InNbCu$_{4}$ [F$\bar{4}$3m] | DFT (PBEsol) (remark: without LO-TO splitting) | top zone-centre optical mode: 329 cm⁻¹
GeTiO$_{4}$ [Cc], -2% (100) biaxial strain | r2SCAN meta-GGA (remark: without LO-TO splitting) | top zone-centre optical mode: 1022 cm⁻¹
Mg$_{3}$BeTe$_{4}$ [P$\bar{4}$3m] | BLYP (remark: without LO-TO splitting) | top zone-centre optical mode: 354 cm⁻¹
InAl$_{3}$N$_{3}$As [R3m], ε$_{biax}$ = +1.5% in the (0001) plane, all other strains zero | MACE-MPA-0 (machine-learned potential) (remark: without LO-TO splitting) | top zone-centre optical mode: 692 cm⁻¹